First-principles data

formula  case  functional  remark  result
Ge diffusion along the Σ7 (21-30)[0001] symmetric tilt grain boundary in hcp Ru  -  DFT-PBEsol  the same calculation in r2SCAN missed its lab check  Q = E$_f$ + E$_m$ along [0001] (E$_f$ = 0 if no defect must form) 2.49 eV; Q = E$_f$ + E$_m$ along [4$\bar{5}$10] (E$_f$ = 0 if no defect must form) 3.72 eV
diffusive transport of tin along the Cu(111)/TiN(111) coincidence interface (TiN terminated by Ti)  4:3 supercell match, relative rotation 30°, with the strain (-2.4% and -2.4%) applied to TiN  DFT-r2SCAN  this method missed its lab check; an idealized interface  Q = E$_f$ + E$_m$ along [$\bar{1}$01] (E$_f$ = 0 if no defect must form) 1.46 eV; Q = E$_f$ + E$_m$ along [1$\bar{2}$1] (E$_f$ = 0 if no defect must form) 1.46 eV; activation energy in the easiest direction minus the bulk value -0.21 eV; lowest grain-boundary diffusion activation energy relative to bulk, including the segregation energy -0.57 eV
lattice diffusion of F in fcc Ir  -  DFT-r2SCAN  this method missed its lab check  diffusion activation energy Q, including any defect formation 2.94 eV
Si self-diffusion along the Σ9 (114)[1-10] symmetric tilt grain boundary in diamond-cubic Si  charge 0  DFT-PBEsol  not checked against measurements; a filled level lies in the conduction band, so the defect's own charge may not be the cell's  Q = E$_f$ + E$_m$ along [22$\bar{1}$] (E$_f$ = 0 if no defect must form) 2.68 eV
volume diffusion of silicon in copper  -  DFT-PBEsol  the same calculation in r2SCAN missed its lab check  diffusion activation energy Q, including any defect formation 1.87 eV
GB diffusion of Se in the Σ5 (210)[001] symmetric tilt GB of fcc Ag  -  RPBE  the same calculation in r2SCAN missed its lab check  Q = E$_f$ + E$_m$ along [001] (E$_f$ = 0 if no defect must form) 0.62 eV; Q = E$_f$ + E$_m$ along [1$\bar{2}$0] (E$_f$ = 0 if no defect must form) 0.61 eV
Hf diffusion along the coincidence interface of Cu(111) with bcc Ta(110)  CSL-type match of 14:10 surface cells, in-plane rotation 10.2°, Ta strain 3.1% and -2.7%  DFT-r2SCAN  this method missed its lab check; an idealized interface  Q = E$_f$ + E$_m$ along [$\bar{1}$01] (E$_f$ = 0 if no defect must form) 1.72 eV; Q = E$_f$ + E$_m$ along [1$\bar{2}$1] (E$_f$ = 0 if no defect must form) 1.72 eV; activation energy in the easiest direction minus the bulk value 0.07 eV; lowest grain-boundary diffusion activation energy relative to bulk, including the segregation energy -0.35 eV
Zn diffusion along the coincidence interface of Rh(111) with Al-terminated α-Al2O3(0001)  matched at 3:1 surface cells, rotated by 30°, Al2O3 strained by -2.2% and -2.2%  DFT-PBEsol  the same calculation in r2SCAN missed its lab check; an idealized interface; the cell's two interfaces act on each other across the thin layer  Q = E$_f$ + E$_m$ along [$\bar{1}$01] (E$_f$ = 0 if no defect must form) 2.23 eV; Q = E$_f$ + E$_m$ along [1$\bar{2}$1] (E$_f$ = 0 if no defect must form) 2.23 eV; activation energy in the easiest direction minus the bulk value -1.59 eV; lowest grain-boundary diffusion activation energy relative to bulk, including the segregation energy -1.84 eV
diffusion of tungsten along the Σ3 (111)[1$\bar{1}$0] symmetrical tilt grain boundary in body-centered cubic molybdenum  -  RPBE  the same calculation in r2SCAN missed its lab check  Q = E$_f$ + E$_m$ along [1$\bar{1}$0] (E$_f$ = 0 if no defect must form) 2.27 eV; Q = E$_f$ + E$_m$ along [11$\bar{2}$] (E$_f$ = 0 if no defect must form) 2.27 eV; activation energy in the easiest direction minus the bulk value -1.94 eV; lowest grain-boundary diffusion activation energy relative to bulk, including the segregation energy -1.94 eV
GB diffusion of Cu in the Σ5 (310)[001] symmetric tilt GB of fcc Rh  -  RPBE  the same calculation in r2SCAN missed its lab check; may depend on the cell's width  Q = E$_f$ + E$_m$ along [001] (E$_f$ = 0 if no defect must form) 1.87 eV; Q = E$_f$ + E$_m$ along [1$\bar{3}$0] (E$_f$ = 0 if no defect must form) 1.28 eV; activation energy in the easiest direction minus the bulk value -1.93 eV; lowest grain-boundary diffusion activation energy relative to bulk, including the segregation energy -2.08 eV
P transport along the coincidence interface of Cu(111) with TaN(0001) of WC type, N-terminated  4:3 supercell match, relative rotation 30°, with the strain (-0.6% and -0.6%) applied to TaN  DFT-PBEsol  the same calculation in r2SCAN missed its lab check; an idealized interface  Q = E$_f$ + E$_m$ along [$\bar{1}$01] (E$_f$ = 0 if no defect must form) 1.74 eV; Q = E$_f$ + E$_m$ along [1$\bar{2}$1] (E$_f$ = 0 if no defect must form) 1.74 eV; activation energy in the easiest direction minus the bulk value 0.10 eV; lowest grain-boundary diffusion activation energy relative to bulk, including the segregation energy -0.39 eV
H diffusion in bulk fcc Au  -  DFT-r2SCAN  this method missed its lab check  diffusion activation energy Q, including any defect formation 0.17 eV